An ordered monolayer of the phosphonic acid C2H7O3P (R-PO(OH)2 → RPO3H* + ½ H2, R = ethyl) on bare Ni(111) substrate (3.21 molecules/nm², 1 per cell) was studied in BEEF-vdW on rev-vdW-DF2 geometries (remark: not checked against measurements; uncertain by about 0.2 μB), where its FM slab spin moment difference, coated minus uncoated equals 0.2 μB per molecule.